Computed values

compound; space group; system; method; remark; result
ligand-exchange pathway from VCl4 + Si2H6 to VHCl3 + SiH3SiH2Cl in the gas phase; -; -; CCSD(T)//ωB97X-D3(BJ); not checked against measurements; H(products) − H(reactants) at 298 K 48.0 kJ/mol
Ge(100)-2×1 surface saturated with H–Ge–Ge–OH dimers, all oriented the same way within a row; -; "Ti atom (in C9H21O3Ti; bonded to 3 O, and to O of the surface) of the adsorbed product of the step O-H* + Ti(OiPr)4 → O-Ti(OiPr)3* + iPrOH, coverage 0.78 per nm²"; HSE06 ΔSCF on r²SCAN+rVV10 geometries; "its lab check passed, but had no case like this; its calibration, in a metal, may not carry over; the product may have lower forms; less sure, as electrons probably drifted into a level that the hole pulls down; less sure for a transition metal in a compound"; Ti 2p3/2 binding energy (referenced to the vacuum level of the adsorbate-free surface, calibrated to one measured line) 461.67 eV
hydroxyl-terminated alpha-Al2O3(0001) with 5.1 terminal and 5.1 bridging OH groups per square nanometer; -; "surface Al atom (bonded to 3 O, and to Cl of the adsorbate; 1.7 Å below the adsorbate-free surface's top heavy atom) beside reacted SiH2Cl2 (split into ClH3OSi (with OH from the slab, with no bond to the surface) and Cl (on Al)), coverage 0.73 per nm²"; r²SCAN ΔSCF on r²SCAN+rVV10 geometries; "its lab check passed, but had no case like this; its calibration, in a metal, may not carry over; other products may be lower"; Al 2p3/2 binding energy (referenced to the vacuum level of the adsorbate-free surface, calibrated to one measured line) 79.86 eV
CoSi; P213; cleavage on the (110) plane, B20 structure, cut between atomic planes 0.39 Å apart, with Si outermost on both sides; DFT-r2SCAN; r2SCAN probably overstates the clean faces' magnetism; "decohesion stress at 1.05 Å opening without atomic relaxation 22.5 GPa; decohesion stress at 1.4 Å opening without atomic relaxation 9.92 GPa; decohesion stress at 1.9 Å opening without atomic relaxation 3.55 GPa; decohesion stress at 2.6 Å opening without atomic relaxation 1.95 GPa; decohesion stress at 3.6 Å opening without atomic relaxation 0.88 GPa"
out-diffusion of F toward the Ru/Si-terminated RuSi(110) surface (CsCl type); -; 1.4 F atoms/nm², from its most stable site 2.15 to 4.3 Å deep to that up to 2.15 Å deep; BEEF-vdW on rescaled rev-vdW-DF2 geometries; "not checked against measurements; the shallow and deep sites lie at nearly one depth"; energy barrier for the entire pathway, neglecting zero-point vibrational energy 0.15 eV
aqueous conversion of [ReO3(C3H3O4)(H2O)2] (distorted octahedral, singlet, ligand bound by 1 carboxyl O, protonated at carboxyl O) to [ReO3(C3H4O4)(OH)] (trigonal bipyramidal, singlet, ligand bound by 1 carboxyl O, protonated at carboxyl O ×2); -; "balanced by liquid water; ligand, in any protonation state: malonate"; PBE0-D3(BJ)/SMD//B3LYP-D4 with no outer waters; not checked against measurements; standard Gibbs energy change (ΔG°, 25 °C) -10.9 kJ/mol
individual Ni adatom at the Al(111) B-step with triangular microfacets; -; -; transition-state theory on r²SCAN+rVV10; "this method missed its lab check on barriers; the adatom is metastable, as it's lower once it enters or rearranges the surface"; "per-path rate constant for interlayer hopping down the step at 25 °C 2500 s⁻¹; per-path rate constant for interlayer hopping down the step at 100 °C 170000 s⁻¹; per-path rate constant for interlayer hopping down the step at 250 °C 2.1e+07 s⁻¹; per-path rate constant for interlayer hopping down the step at 400 °C 3e+08 s⁻¹"
Ir; Fm-3m; Cu-O pair (Cu on Ir's site and O off-centre on a vacant Ir site), 108-site supercell; PBEsol on rescaled r²SCAN geometries; "the same calculation in r2SCAN missed its lab check on indium's pairs in Cu and Ag; may include binding to the vacancy beside O"; E_bind for the most energetically favourable geometry found (positive if bound) 0.221 eV